Calculated properties

- La<sub>8</sub>Si<sub>5</sub>As in I-4, #82, neutral As on the Si site (site 1 of 2), supercell size: 28 atoms, reference: pure elements: r2SCAN defect formation energy -1.9 eV